orthorhombic ordered Cs₀.₅Rb₁.₅Se (space group Pmc2₁, No. 26) by HSE06 → theoretical least direct gap 2.82 eV, theoretical band gap with spin-orbit coupling 2.77 eV
AgGaO2 (space group R3m) by HSE06 → theoretical least direct gap 2.61 eV, theoretical band gap with spin-orbit coupling 1.78 eV; vs measured: AgGaO2 (α, delafossite, R-3m): band gap 2.38 eV; AgGaO2 (β, cristobalite structure, Pna21): band gap 2.18 eV
monoclinic NaLiYCl₅ (space group C2/c, No. 15) by r²SCAN+rVV10 → theoretical least direct gap 5.40 eV
orthorhombic InNbO₄ (space group Cmcm, No. 63) by HSE06 → theoretical least direct gap 5.28 eV, theoretical band gap with spin-orbit coupling 4.91 eV